First-principles data

DFT-PBEsol gives rhombohedral Cu2SnGeO6 (R3) a shear modulus (Hill average) of 61.43 GPa, a Young's modulus (Hill average) of 166.7 GPa, an elastic constant C11 of 301.7 GPa, an elastic constant C12 of 169.7 GPa, an elastic constant C13 of 135.1 GPa and an elastic constant C33 of 268.8 GPa.

DFT-PBE predicts that M'-YTaO4 (P2/c) (at 5 GPa) has a mean electron mass of 1.72 electron masses.

LDA+SOC predicts that hexagonal SnWS2Se2 (P-6m2) has a density of states within about 0.2 eV of the Fermi level of 0.302 states/eV per atom.

PBE0@PBE gives tetragonal PbSi4C5 (I-4) a theoretical band gap of 3.40 eV.